Compound	Symmetry	Method	Remark	Result
GaAl3N4	Cm	an optimally tuned hybrid (PBE-based, with a spin-orbit correction)	-	calculated excess of the least direct gap over the band gap, by the optimally tuned hybrid 0.00 eV
double perovskite Sr₂YNbO₆	-	an optimally tuned hybrid (PBE-based, with a spin-orbit correction)	-	calculated excess of the least direct gap over the band gap, by the optimally tuned hybrid 0.03 eV
Zn5Se4S	R3m	an optimally tuned hybrid (PBE-based, with a spin-orbit correction)	-	calculated excess of the least direct gap over the band gap, by the optimally tuned hybrid 0.00 eV
Sr3TaAs3O	Pnma	an optimally tuned hybrid (PBE-based, with a spin-orbit correction)	-	calculated excess of the least direct gap over the band gap, by the optimally tuned hybrid 0.04 eV
SrCdSnSe4	Ama2	an optimally tuned hybrid (PBE-based, with a spin-orbit correction)	-	calculated excess of the least direct gap over the band gap, by the optimally tuned hybrid 0.04 eV
O5 S2 Tb2 Ti2	#139	an optimally tuned hybrid (PBE-based)	4f levels left out	calculated excess of the least direct gap over the band gap, by the optimally tuned hybrid 0.00 eV; tuned share of exact exchange at short range 30.5 %; spread of the Wannier function that it's tuned on 2.27 Å²
CaBi2Se4	R-3m	an optimally tuned hybrid (PBE-based, with a spin-orbit correction)	-	calculated excess of the least direct gap over the band gap, by the optimally tuned hybrid 0.00 eV
N8 Ra1 Si6	#44	an optimally tuned hybrid (PBE-based, with a spin-orbit correction)	-	calculated excess of the least direct gap over the band gap, by the optimally tuned hybrid 0.40 eV
Al2 Bi1 P1	#122	an optimally tuned hybrid (PBE-based, with a spin-orbit correction)	-	calculated excess of the least direct gap over the band gap, by the optimally tuned hybrid 0.00 eV
Cu1 Ge1 Se7 Y3	#173	an optimally tuned hybrid (PBE-based, with a spin-orbit correction)	-	calculated excess of the least direct gap over the band gap, by the optimally tuned hybrid 0.01 eV